diffusion of the interstitial H along the (114)[1-10] symmetric tilt grain boundary in C11b WSi2; r2SCAN meta-GGA (remark: not checked against measurements); segregation energy from the same defect in bulk WSi2 (negative if bound) -1.04 eV